Computed values

We ran RPBE on rescaled r2SCAN geometries on an additional Cl atom in a-Ta75Si25 (in one cell, at the highest saddle of the easiest endless path, with nearby atoms Ta 2.33, Ta 2.34, Ta 2.40, Ta 2.41, Ta 2.95 Å away, without zero-point energy) (remark: not checked against measurements; a most stable site has a host atom moved to another place, and a lower one may have been missed; for H in metallic glasses such barriers are mostly above the measured ones; a learned potential made the glass) and found that its activation energy of diffusion is 2.07 eV.